Calculated properties

| Crystal | Symmetry | Theory | Remark | Magnetic moment [Bohr magnetons per atom] |
|---|---|---|---|---|
| TiCuAg2 | Pmmn | r2SCAN meta-GGA | - | 0.00 |
| Ba2YTcO6 | Fm-3m | r2SCAN meta-GGA | - | 0.20 |
| monoclinic BC₁₉N₄ | Cm | r2SCAN+U+rVV10 | - | 0.00 |
| monoclinic Na₈Mg₉Al₆SiP₁₆ | Cm | r2SCAN meta-GGA | - | 0.00 |
| cubic Ac₄AsSe₃ | Pm3̄m | r2SCAN meta-GGA | - | 0.00 |
| Mo2Pd | C2/m | r2SCAN meta-GGA | - | 0.00 |
| cubic Cu₂AlO₄ | Fd3̄m | r2SCAN meta-GGA | - | 0.43 |
| tetragonal MnAlN₂ | I4̄2d | r2SCANh | the magnetic order is undecided | 0.00 |
| monoclinic Ti₄VCrC₆ | P2/m | r2SCAN meta-GGA | - | 0.00 |
| monoclinic Sr₇Pb₂Ta₂N₆ | C2/c | r2SCAN+rVV10 | - | 0.00 |
| cubic barium aluminum tantalate | Fm3̄m | r2SCAN meta-GGA | - | 0.00 |
| Li3PaSe4 | P2/c | r2SCAN meta-GGA | - | 0.00 |